YAgTe2 (P-421m) was studied in DFT-r2SCAN, where its enthalpy of formation equals -1.11 eV/atom. A neutral As antisite on the Ga site (next to 1 N) in Ga3B5N4As4 (Cm, no. 8) (pure-element reservoirs, 32-atom supercell) was studied in r²SCAN+rVV10 (remark: doubtful), where its energy of formation equals 1.03 eV.